Q: What does rev-vdW-DF2 give for the reaction Ru(C2H5)Cp(CO)2* + O* → Ru(CH3CH)Cp(CO)2* + OH* on Ru(10-15) precovered with 5.9 O per nm² (surface cell area 1.69 nm²) (remark: this method missed its lab check on clean surfaces' barriers; the layer rearranges into a higher form than its reference, and a lower one may exist; the search may have missed a lower arrangement of the layer; the clean surface's cell may differ in width; it binds differently on the clean surface)?
A: The transition-state energy relative to that on the clean surface, both referenced to the gas phase is 0.33 eV.

Task: estimate the rev-vdW-DF2//r2SCAN+rVV10 result for the etch step (*Si)(*SiF)2SiF + Cl(g) → (*Si)(*SiF)SiClF + *SiF• (Cl• breaking the Si-Si chain bond) on Si(110), with one F on each top Si atom (1.25 nm² cell) (remark: r2SCAN+rVV10 missed its lab check on barriers; a barrierless path may exist; a lower path may exist; any barrier to the etchant's arrival is left out; other bonds change too; semilocal DFT tends to lower or remove radicals' barriers; the saddle covers only a later part of the step; the saddle covers only part of the step; the saddle may be that of another motion).
Answer: reverse barrier 0.86 eV

Task: estimate the HSE result for Si on Hf's site next to Ti on Hf's site in HfSiO4 (I41/amd) (charge -1, spin 1/2, about Cs symmetry, nucleus: Hf with 8 O at 2.13 to 2.33 Å, 3.47 Å from the atom with the most spin) (remark: hardly checked against measurements for such a metal; the isotropic part lacks core polarization).
Answer: smallest-magnitude principal value of the ¹⁷⁷Hf hyperfine tensor 11.3 MHz, ¹⁷⁷Hf HFC principal value A<sub>ii</sub> (second largest in magnitude) 11.6 MHz and ¹⁷⁷Hf principal hyperfine coupling constant (largest in magnitude) 12.9 MHz

Task: estimate the ωB97M-V/C-PCM//B3LYP-D4 result for Sn-O bond breaking in Sn(OH)<sub>3</sub>-OSn(OH)<sub>2</sub>CH<sub>3</sub> by aqueous HF<sub>2</sub>⁻, as a cluster model of a tin-oxo resist (with 3 extra explicit water molecules and 1 M etchant, route where the new group first attaches to the metal) (remark: this method missed its lab check; the change with temperature is unreliable; the metal has fewer neighbors than in many solids, so may react far more easily than its film; the metal may hold too few waters; ωB97M-V's barriers on metals are below measured ones; forms with a further bridge, which can be much lower, were left out).
Answer: base-10 logarithm of the per-bond Eyring rate in s⁻¹ at 80 °C and an etchant concentration of 1 mol L⁻¹ 5.5

Q: What does optB88-vdW//rev-vdW-DF2 give for MoO<sub>2</sub>I<sub>2</sub>* dissociation to MoOI<sub>2</sub>* + O* on NH/Mo(110) with 10.7 NH species/nm² (surface cell area 1.12 nm²) (remark: the same calculation in rev-vdW-DF2 missed its lab check on clean surfaces' barriers; the layer rearranges into a higher form than its reference, and a lower one may exist; the saddle has no imaginary mode on a rigid slab)?
A: The activation energy from the adsorbed reactant is 0.32 eV.

Task: estimate the PBEsol on HSE06 geometries result for N on O's site next to Si on Zr's site in monoclinic ZrO2 (P21/c) (charge +2, spin 1/2, on the O site with 3 Zr at a mean 2.09 Å, about C1 symmetry).
Answer: spin population summed over all N atoms 0.67 electrons, spin population summed over all O atoms 0.31 electrons, spin population summed over all Si atoms 0.00 electrons and spin population summed over all Zr atoms 0.02 electrons

Q: What does HSE give for an O atom (bonded to 1 H at 0.98 Å, 1 Ga at 1.87 Å, 1 Zn at 2.22 Å and 1 In at 2.30 Å; bonded to the added H; 2.3 Å into the amorphous InGaZn4O7 from the interface) at a Zn vacancy with added H (charge +2; spin moment 1 μB; 2.5 Å into the amorphous InGaZn4O7 from the interface) in a stack of non-crystalline HfO<sub>2</sub> layer over a non-crystalline InGaZn<sub>4</sub>O<sub>7</sub> underlayer (remark: one small model of the interface; includes a wider rearrangement of the stack; atoms move off their sites; the passivant doesn't stay bonded at the defect)?
A: The ground-state IAO charge of O is -0.81 e.

Task: estimate the LAK on r2SCAN geometries result for Zn<sub>2</sub>SnO<sub>4</sub> (P<sub>4122</sub>), with 12.5% of Sn replaced by Ta (1.5 × 10^21 cm^-3) (without spin-orbit coupling, periodic arrangement of neutral dopant atoms, undoped bulk r2SCAN cell dimensions) (remark: not checked against measurements).
Answer: Ω<sub>cell</sub> × rms electron–dopant matrix element M<sub>kk</sub>′ for k and k′ 0.81 Å⁻¹ apart at 1.69 eV from the band edge 41 eV Å³

Q: What does optB88-vdW on rev-vdW-DF2 geometries give for an ordered monolayer of the phosphonic acid C6H7O3P (R-PO(OH)2 → RPO3H* + H*, R = phenyl, H* on a surface anion) on uncoated wurtzite-phase ZnO (10-10) (remark: not checked against measurements; a small difference, which magnifies errors; at one density or more, protons moved, so the layer isn't quite the equation's product)?
A: The reaction energy per additional molecule as coverage goes from 2.39 to 2.98 nm⁻² (negative if favourable) is -3.6 eV and the reaction energy per additional molecule as coverage goes from 2.98 to 3.98 nm⁻² (negative if favourable) is -2.7 eV.

Task: estimate the HSE result for the (C<sub>O</sub>–Cu<sub>i</sub>) defect complex in alpha-Al<sub>2</sub>O<sub>3</sub> (R-3c) (charge +1, spin 1, about C1 symmetry, nucleus: Al with 5 O at 1.84 to 2.10 Å and 1 C at 1.97 Å, 1.97 Å from the atom with the most spin).
Answer: quadrupole coupling constant C<sub>Q</sub>(²⁷Al) -9.81 MHz, electric field gradient asymmetry parameter 0.28, ∫(ρ↑ − ρ↓) dV over the atom's Voronoi cell 0.033 electrons, s-projected spin magnetization within the atom's PAW sphere 0.004 electrons, local p-channel spin population (PAW-sphere projection) 0.009 electrons and integrated d spin density inside the atomic PAW sphere 0.008 electrons

Q: What does RPBE at r2SCAN's lattice give for the (B<sub>Ga</sub>–Mn<sub>Ga</sub>) defect complex in wurtzite GaN (charge 0, C1 symmetry, local vibrational mode: the 3rd highest of 9) (remark: may lie within the host's longitudinal optical band)?
A: The harmonic vibrational wavenumber is 745 cm-1.

Q: What does rev-vdW-DF2 give for Rh(hfac)(CO)2 adsorbed on Rh(211) precovered with 11.2 B per nm² (1.78 nm² cell, hfac: hexafluoroacetylacetonate) (remark: this method missed its lab check on clean surfaces)?
A: The adsorption energy ΔE<sub>ads</sub> (exothermic negative) is -3.27 eV.

Task: estimate the HISS result for an N vacancy with added O near the interface of Si3N4 on the polar faces of GaN (6.0 Å into the GaN from interface 2, the N face, (000-1), of GaN against Si3N4) (remark: one site in one model; not checked against measurements).
Answer: O binding energy at fixed charge state q = +1 (free-atom reference, positive = bound) 8.13 eV, binding energy (BE) relative to gas-phase atomic O (E<sub>F</sub> − E<sub>VBM</sub> = 0 in GaN, positive means bound) 6.70 eV, BE w.r.t. free O atom (positive = bound, midgap E<sub>F</sub> in GaN) 8.13 eV and energy released on binding a free O atom with the Fermi level at the bottom of the GaN conduction band 7.30 eV

Task: estimate the RPBE//r2SCAN+rVV10 result for the reaction Sn(dmae)* + 3 F* → Sn vacancy + SnF3(dmae)(g) (dmae = 2-dimethylaminoethoxide) at a top Sn atom (originally bonded to 6 F) on (001) surface of SnF<sub>4</sub> (1.65 nm² surface cell) (remark: not checked against measurements).
Answer: energy to desorb the etch product 1.51 eV

Task: estimate the HSE06+D3(BJ) result for an O vacancy in the near-interface region of amorphous HfO<sub>2</sub> on a single WS<sub>2</sub> layer (interface 2, depth 5.1 Å into a-HfO<sub>2</sub>, 3 hafnium neighbors) (remark: one site in one model).
Answer: total spin moment in charge state +1 1 μB, closest Hf–Hf distance across the vacancy at charge +1 3.56 Å and maximum Hirshfeld spin moment on a single atom (Hf), charge state +1 0.28 μB

Q: What does PBEsol on HSE06 geometries give for the (Si<sub>La</sub>–Y<sub>La</sub>) defect complex in A-La<sub>2</sub>O<sub>3</sub> (charge 0, spin 1/2, about Cs symmetry, nucleus: Si with 4 O at 1.64 to 1.68 Å, 1 Y at 3.19 Å and 2 La at 3.24 Å, part of the defect, 3.19 Å from the atom with the most spin) (remark: this charge is never the stable one)?
A: The ∫(ρ↑ − ρ↓) dV over the atom's Voronoi cell is 0.004 electrons.

Q: What does r²SCAN give for vacancy-trapped fluorine in hexagonal Hf (P6<sub>3</sub>/mmc) (F in 3-fold Hf coordination)?
A: The smallest ħω of the three localized F modes in a rigid host lattice is 18 meV, the ħω_2 of F in the frozen host (ω<sub>1</sub> ≤ ω<sub>2</sub> ≤ ω<sub>3</sub>) is 39 meV and the highest of the three localised-mode energies of fluorine (frozen host) is 46 meV.

Q: What does r2SCAN on r2SCAN+rVV10 geometries give for a C atom (bonded to 3 H and C) of intact adsorbed EtCOOH on clean (0001) surface of cobalt (surface coverage 1.19 nm⁻²)?
A: The C Bader charge (ground state) is 0.03 e.

Q: What does r2SCAN-D4//ωB97X-D3(BJ) give for the gas-phase formation of SiHBr(CH<sub>3</sub>)<sub>2</sub> and CH<sub>4</sub> from SiH(CH<sub>3</sub>)<sub>3</sub> and HBr by protonolysis (remark: the same calculation in ωB97M-V missed its lab check on activation energies)?
A: The activation enthalpy at 298 K relative to the separated reactants on the singlet surface is 121.0 kJ/mol.

Task: estimate the rev-vdW-DF2//r2SCAN+rVV10 result for the reaction S-H* + WF6 → S-WF5* + HF (first ligand exchange) on SH/H-terminated Ge(100)-(2×1), one of each per dimer, with all SH groups on the same side of the dimer row (1.28 nm² surface cell) (remark: not checked against measurements).
Answer: adsorption energy before reaction, E(adsorbed) − E(separated) -0.24 eV, E<sub>rxn</sub> (separated products vs. separated reactants) 0.29 eV, reaction energy ΔE, separated reactants → adsorbed products (before desorption) 0.28 eV and ΔE<sub>des</sub> of the gaseous product 0.01 eV

Q: What does r²SCAN give for the (P<sub>C</sub>–V<sub>Si</sub>) defect complex in 4H-SiC (4H polytype, charge -3, on the Si site with 4 C at 1.88 to 1.89 Å and the C site with 4 Si at 1.89 Å, atom: P with 3 Si at 2.18 Å, part of the defect)?
A: The net Bader charge on P in the ground state is -1.59 e.

Q: What does r2SCAN on r2SCAN+rVV10 geometries give for a C atom (in CH3Cl3W; bonded to 3 H and W) of the adsorbed product of the step O-WCl4* + AlMe3 → O-WMeCl3* + AlMe2Cl (earlier: WCl5 binds at O-H and loses Cl as HCl) on α-cristobalite SiO<sub>2</sub>(101) slab with single (Q3) silanols at a coverage of 4.9 nm⁻² (surface coverage 0.61 nm⁻²) (remark: the product may have lower forms)?
A: The C Bader charge (ground state) is -0.39 e, the Bader charge on C in the core-hole state, including the charge of the hole is -1.20 e and the core-hole-induced increase in the adsorbate's Bader electron count (overestimates CT) is 0.16.

Task: estimate the HSE06 ΔSCF on r2SCAN+rVV10 geometries result for an N atom (in NH; bonded to H, and to N of the surface; accepting an H bond from N) of reacted atomic N (turned into NH (with H from the slab, on N)) on β-Si<sub>3</sub>N<sub>4</sub>(0001) termination carrying 6.0 NH<sub>2</sub> + 6.0 NH per nm² (surface coverage 0.67 nm⁻²) (remark: not checked against measurements; other products may be lower; less sure, as electrons probably drifted into a level that the hole pulls down; about the mean of a spin-split line).
Answer: shift in N 1s core ionisation energy relative to nitrogen attached to 3 H in NH<sub>3</sub> gas -2.78 eV

Q: What does LAK on r2SCAN geometries give for an O atom (bonded to 1 In and 2 Ga; 1.86 Å from the defect) at interstitial H (charge +1; as a hydroxyl; nearest metals Ga at 2.4 Å, Ga at 2.4 Å, Ga at 2.7 Å, In at 3.1 Å and Ga at 3.1 Å) in amorphous In-Ga-Zn oxide (In:Ga:Zn = 1:4:1) (remark: such values missed their lab check; a learned potential made the glass)?
A: The ¹⁷O C_Q is 4.02 MHz.